Simulation summary

Sc6Rh5Ge (Immm) by r2SCAN meta-GGA => g(EF) 0.37 per eV per atom
Sr2HfSnO6 (Fm-3m) by r2SCAN meta-GGA => elastic constant C11 338 GPa, elastic constant C12 88.7 GPa, elastic constant C44 89.2 GPa
Ba2Cu3O2Se2 (I4/mmm) by r2SCAN meta-GGA => Fermi-level DOS projected onto Ba 5d orbitals (per eV per Ba atom) 0.034, Fermi-level DOS projected onto Cu 3d orbitals (per eV per Cu atom) 0.34, Fermi-level DOS projected onto O 2p orbitals (per eV per O atom) 0.082, Fermi-level DOS projected onto Se 4p orbitals (per eV per Se atom) 0.42
Ge2In5Sr4 (P2/m) by r2SCAN meta-GGA => elastic constant C44 23.8 GPa, elastic constant C55 13.8 GPa, elastic constant C66 24.0 GPa, elastic constant C15 2.0 GPa, elastic constant C25 -1.0 GPa, elastic constant C35 -2.8 GPa